DFT results

- MgAl3 in Pm-3m, spin-orbit: if heavy: isotropic Eliashberg theory in r²SCAN superconducting transition temperature from isotropic Eliashberg theory 0.4 K
- Tc5Si3 in P4/mmm: isotropic Eliashberg theory in r²SCAN superconducting transition temperature from isotropic Eliashberg theory 1.8 K
- Zr6N5 in C2/m: isotropic Eliashberg theory in r²SCAN superconducting transition temperature from isotropic Eliashberg theory 4.3 K
- Sc2Pt3Si2 in Pbam: isotropic Eliashberg theory in r²SCAN superconducting transition temperature from isotropic Eliashberg theory 0.0 K
- Zr5Ti3Tc in R3, spin-orbit: if heavy: isotropic Eliashberg theory in r²SCAN superconducting transition temperature from isotropic Eliashberg theory 8.0 K
- Pd12P2H5 in P4mm: isotropic Eliashberg theory in PBEsol superconducting transition temperature from isotropic Eliashberg theory 1.2 K
- Sc4Mo5C9 in P-6m2, spin-orbit: if heavy: isotropic Eliashberg theory in r²SCAN superconducting transition temperature from isotropic Eliashberg theory 38.4 K
- SrCa3Al3Si5 in P3m1: isotropic Eliashberg theory in r²SCAN superconducting transition temperature from isotropic Eliashberg theory 7.2 K